Simulation summary

According to harmonic transition-state theory on rev-vdW-DF2, the reaction Cu(hfac)(cod)* → Cu(cyclo[CH2CH2CHCHCH2CHCHCH])(hfac)* + H* on Al-terminated θ-CuAl2(001) precovered with 3.8 C2H5 per nm² (1.83 nm² cell, cod: 1,5-cyclooctadiene, hfac: hexafluoroacetylacetonate) (remark: this method missed its lab check on clean surfaces' barriers; the surface itself rearranges; the layer rearranges into a higher form than its reference, and a lower one may exist; may be too fast, as any rise to the separated fragments isn't counted) has a log10 of the reaction probability per collision from the gas (300 °C, if the layer doesn't block it) of 0.0.